DFT results

According to r2SCAN with HSE06 band edges, a N vacancy in InGa2N3 [Cmc2_1, No. 36] (Wyckoff site 4a, x = 0, y = 0.19, z = 0.59) has an emission width at 300 K (electron capture at charge +2) of 0.45 eV.
At the r2SCAN+rVV10 with HSE06 band edges level, Ni on Mg's site in Mg4TeSe2S [P-4m2] (site 2g at 0 0.5 0.15) shows an emission width at 300 K (hole capture at charge -1) of 0.28 eV.